Computed values

hexagonal Si3N4 (silicon nitride) (P63/m) (β-Si3N4 prototype, sheared along [0001] on (11-20), all other stresses zero) was studied in r2SCAN, where its true (Cauchy) shear stress when sheared by 21% equals 20.4 GPa, its true (Cauchy) shear stress when sheared by 24.5% equals 22.7 GPa, its true (Cauchy) shear stress when sheared by 26.2% equals 23.6 GPa and its true (Cauchy) shear stress when sheared by 28% equals 23.8 GPa.

hexagonal GaN (gallium nitride) (P63mc) (wurtzite-type, sheared along [0001] on (10-10) with the remaining stresses relaxed to zero) was studied in r2SCAN, where its true (Cauchy) shear stress when sheared by 21% equals 19.5 GPa, its true (Cauchy) shear stress when sheared by 24.5% equals 22.3 GPa, its true (Cauchy) shear stress when sheared by 28% equals 24.7 GPa and its true (Cauchy) shear stress when sheared by 31.5% equals 26.8 GPa.

hexagonal ZrB2 (zirconium diboride) (P6/mmm) (AlB2-type, (0001)[1-100] shear, other stress components relaxed) was studied in PBEsol, where its true (Cauchy) shear stress when sheared by 1.4% equals 3.73 GPa, its true (Cauchy) shear stress when sheared by 3.5% equals 9.26 GPa, its true (Cauchy) shear stress when sheared by 7% equals 18.0 GPa, its true (Cauchy) shear stress when sheared by 10.5% equals 26.0 GPa, its true (Cauchy) shear stress when sheared by 14% equals 32.7 GPa and its true (Cauchy) shear stress when sheared by 17.5% equals 37.9 GPa.

Ga2O3 (C2/m) (β-gallia-type structure, axes b < c < a, β = 104°, in shear on (100) along [010], other stresses relaxed) was studied in RPBE, where its true (Cauchy) shear stress when sheared by 9.2% equals 7.69 GPa.

Within r2SCAN, an ordered alloy formed by replacing 1 out of every 16 Si atoms with Ti in Si (silicon) (Fd-3m) (cell formula Si15Ti, SG F-43m, charge 0, shear plane (111), shear direction [11-2], other σij = 0) (remark: the structure may change to another form before the highest stress) is found to have a true (Cauchy) shear stress when sheared by 21% of 6.17 GPa, a true (Cauchy) shear stress when sheared by 21.4% of 6.10 GPa, a true (Cauchy) shear stress when sheared by 21.8% of 6.11 GPa, a true (Cauchy) shear stress when sheared by 22.5% of 6.19 GPa, a true (Cauchy) shear stress when sheared by 23.5% of 6.20 GPa and a true (Cauchy) shear stress when sheared by 24.5% of 6.21 GPa.

cubic InP (indium phosphide) (F-43m) (under (111)[1-10] shear, all other stress components relaxed) was studied in r2SCAN, where its true (Cauchy) shear stress when sheared by 21% equals 4.53 GPa, its true (Cauchy) shear stress when sheared by 24.5% equals 4.92 GPa, its true (Cauchy) shear stress when sheared by 28% equals 5.23 GPa, its true (Cauchy) shear stress when sheared by 31.5% equals 5.41 GPa, its true (Cauchy) shear stress when sheared by 35% equals 5.40 GPa and its true (Cauchy) shear stress when sheared by 38.5% equals 5.10 GPa.

Within r2SCAN, ZnO (P63mc) (wurtzite structure, in shear on (10-11) along [-12-10], other stresses relaxed) is found to have a true (Cauchy) shear stress when sheared by 21% of 7.19 GPa, a true (Cauchy) shear stress when sheared by 24.5% of 7.88 GPa, a true (Cauchy) shear stress when sheared by 26.4% of 7.99 GPa, a true (Cauchy) shear stress when sheared by 28% of 7.95 GPa, a true (Cauchy) shear stress when sheared by 28.9% of 7.69 GPa and a true (Cauchy) shear stress when sheared by 29.8% of 7.35 GPa.

tetragonal BaTiO3 (barium titanate) (P4mm) (tetragonal perovskite structure, in shear on (001) along [010], other stresses relaxed) was studied in r2SCAN (remark: in r2SCAN the structure is unstable, or nearly so, even before it's strained), where its true (Cauchy) shear stress when sheared by 12.2% equals 9.68 GPa, its true (Cauchy) shear stress when sheared by 13.1% equals 9.88 GPa, its true (Cauchy) shear stress when sheared by 14% equals 9.96 GPa, its true (Cauchy) shear stress when sheared by 15.8% equals 9.71 GPa and its true (Cauchy) shear stress when sheared by 17.5% equals 9.00 GPa.

Within r2SCAN, TiSi2 (Fddd) (C54 structure, axes b < a < c, in shear on (001) along [010], other stresses relaxed) is found to have a true (Cauchy) shear stress when sheared by 21% of 20.9 GPa.

Ge (Fd-3m) (under a constant hydrostatic tension of 2 GPa, in shear on (111) along [11-2], other stresses relaxed, stress and strain counted from the hydrostatic state) was studied in r2SCAN, where its true (Cauchy) shear stress when sheared by 42% equals 6.21 GPa.

cubic C (carbon) (Fd-3m) (under (110)[001] shear, all other stress components relaxed) was studied in r2SCAN, where its true (Cauchy) shear stress when sheared by 19.2% equals 89.3 GPa and its true (Cauchy) shear stress when sheared by 20.1% equals 87.8 GPa.

Mo (Im-3m) (in shear on (112) along [11-1], other stresses relaxed) was studied in RPBE, where its true (Cauchy) shear stress when sheared by 1.4% equals 1.74 GPa, its true (Cauchy) shear stress when sheared by 3.5% equals 4.33 GPa, its true (Cauchy) shear stress when sheared by 7% equals 8.33 GPa, its true (Cauchy) shear stress when sheared by 10.5% equals 11.5 GPa, its true (Cauchy) shear stress when sheared by 14% equals 13.9 GPa and its true (Cauchy) shear stress when sheared by 17.5% equals 15.5 GPa.

rhombohedral LiNbO3 (lithium niobate) (R3c) (LiNbO3-type, (0001)[1-100] shear, other stress components relaxed) was studied in PBEsol, where its true (Cauchy) shear stress when sheared by 15.8% equals 6.06 GPa and its true (Cauchy) shear stress when sheared by 17.5% equals 5.76 GPa.

Within PBEsol, hexagonal TaN (tantalum nitride) (P-6m2) (WC-type, (0001)[2-1-10] shear, other stress components relaxed) is found to have a true (Cauchy) shear stress when sheared by 1.4% of 3.56 GPa, a true (Cauchy) shear stress when sheared by 3.5% of 8.84 GPa, a true (Cauchy) shear stress when sheared by 7% of 17.2 GPa, a true (Cauchy) shear stress when sheared by 10.5% of 24.7 GPa and a true (Cauchy) shear stress when sheared by 14% of 31.0 GPa.

Within RPBE, SiO2 (P3121) (α-quartz structure, in shear on (10-11) along [-12-10], other stresses relaxed) (remark: the indices depend on the axes' setting, which may be turned 180° about c from the usual one; past the peak, where the crystal may have given way) is found to have a true (Cauchy) shear stress when sheared by 6.6% of 2.53 GPa.

An ordered alloy formed by replacing 1 out of every 8 Al atoms with Sc in AlN (aluminum nitride) (P63mc) (wurtzite, charge-neutral Al7ScN8 supercell, space group P3m1, (10-10)[-12-10] shear, other stress components relaxed) was studied in RPBE, where its true (Cauchy) shear stress when sheared by 1.4% equals 1.40 GPa, its true (Cauchy) shear stress when sheared by 3.5% equals 3.44 GPa, its true (Cauchy) shear stress when sheared by 7% equals 6.60 GPa, its true (Cauchy) shear stress when sheared by 10.5% equals 9.27 GPa, its true (Cauchy) shear stress when sheared by 14% equals 11.3 GPa and its true (Cauchy) shear stress when sheared by 17.5% equals 12.6 GPa.